We ran r2SCAN meta-GGA on the (10-10) surface of Y3PtPd2In3 (P-62m) (6.6 Å film) (remark: doubtful) and found that its near-Fermi-level density of states (DOS, window half-width ≈ 0.2 eV) is 0.727 states/eV per atom.